Calculated properties

- GaAs0.25P0.75/AlP on GaP(001): HSE06 + spin-orbit coupling conduction band offset of AlP with respect to GaAs0.25P0.75 -0.592 eV, valence band offset of GaAs0.25P0.75 with respect to AlP 0.809 eV, calculated E_g(GaAs0.25P0.75) 1.99 eV, calculated E_g(AlP) 2.20 eV
- Al0.75Ga0.25As/GaAs0.875Sb0.125 on GaAs(001): HSE06 + spin-orbit coupling conduction band offset of GaAs0.875Sb0.125 with respect to Al0.75Ga0.25As -0.253 eV, valence band offset of Al0.75Ga0.25As with respect to GaAs0.875Sb0.125 -0.651 eV, calculated E_g(Al0.75Ga0.25As) 1.96 eV, calculated E_g(GaAs0.875Sb0.125) 1.06 eV